1H-WS2 monolayer (free-standing) with two nearest-possible S vacancies on opposite faces, plus one Br atom; r2SCAN+rVV10 (remark: r2SCAN+rVV10 missed the one such barrier measured; bonds of the sheet break open; new bonds form within the sheet; an electronic state is unsure); ΔE from the free atom to the saddle point for through-sheet diffusion: 2.09 eV; relative energy at the transition state for passing through the sheet (reference ½ Br2): 3.24 eV; relative energy of the penetration transition state, pristine-sheet adatom reference: 2.77 eV